Calculated properties

According to GGA-PBEsol, Co2HfSi2 [I4/mmm, tetragonal] (under uniaxial strain of +0.8% in the [001] direction) has a lattice constant a of 3.681 Å, a lattice constant c of 9.598 Å, a density of 9.005 g/cm³, a mean distance to the nearest neighbour of 2.344 Å, a shortest distance from Si to its first shell of neighbours of 2.217 Å and a longest distance from Si to its first shell of neighbours of 2.325 Å.